Computed values

r2SCAN+rVV10 run on CePH in P6_3/mmc finished: crystal density = 5.94 g/cc, E_hull (compound itself excluded from the hull) = 24 meV per atom, E_coh = 4.54 eV/atom
r2SCAN+rVV10 run on ScZr2Po4Te2 in P2/m finished: V/N = 32.2 Å³/atom
DD-r2SCANH run on Li2CaO2 in P-3m1 finished: calculated VBM–CBM gap = 7.32 eV
r2SCAN run on Cu4CdIn in F-43m finished: magnetic moment = 0.00 μB per atom
PBEsol run on GaN: GaN with 2 C and 1 Si added, and 1 Ga and 1 N removed, in charge state +2, structure 7ff24a finished: energy relative to the starting structure = -0.31 eV
r2SCAN run on ordered Cu3Ga0.5Al0.5 in P4/mmm finished: magnetic moment = 0.00 μB per atom
PBE run on Pa3O4N2Br in R-3m finished: calculated lowest direct bandgap = 1.98 eV
r2SCAN run on Co2PtCu in P4/nmm finished: V/N = 12.2 Å³/atom
r2SCAN run on Li7Sr2CuN4 in Imm2 finished: E_f = -0.51 eV/atom
HSE06 run on CuAlSiSe4 in I-4 finished: calculated VBM–CBM gap = 2.17 eV
DD-r2SCANH with spin-orbit coupling run on BaCO3 in R3m finished: offset of the lowest direct gap above the band gap computed with DD-r²SCANH = 0.19 eV
r2SCAN run on Li2WO4 in Fd-3m finished: magnetic moment = 0.00 μB per atom
r2SCAN+rVV10 run on Al2SeS2 in R-3m, (0001) surface finished: surface formation energy = 0.14 J/m2
r2SCAN+rVV10 run on TlOCl in Aem2 finished: magnetic moment = 0.00 μB per atom
PBE run on Pd2B in I4/mcm finished: E_f = -0.09 eV/atom
r2SCAN run on 900 °C-grown Ge with 10^20.44/cm³ Ga doping and 10^20/cm³ Sn co-doping (remark: in holes, at the solubility limit) finished: base-10 logarithm of the doping limit per cm³ = 20.94
r2SCAN run on cubic Pb2ScNbO6 in Fm-3m finished: E_f = -2.50 eV/atom
r2SCAN+rVV10 run on HfBe in Pm-3m finished: magnetic moment = 0.00 μB per atom
r2SCAN, against HSE06's band edges run on YBi2O4I in P4/mmm, lead substitutional on bismuth finished: dopant acceptor ionisation energy from the valence-band edge = 0.40 eV, energy separation between the deepest defect level and the nearest band edge = 0.40 eV
r2SCAN run on Si: silicon with 1 B and 2 Zn added, and 1 Si removed, in charge state +1, structure 293b6c finished: energy relative to the starting structure = -2.61 eV
r2SCAN+rVV10 run on WTc2As in Fm-3m finished: magnetic moment = 0.16 μB per atom
HSE06 run on SrCa2Bi2 in P-3m1 finished: calculated lowest direct bandgap = 1.40 eV
HSE06 run on MgPt3O6 in Cmmm finished: calculated lowest direct bandgap = 1.37 eV
r2SCAN+rVV10 run on LaPd2Pb in Pmma, (001) surface finished: surface formation energy = 0.68 J/m2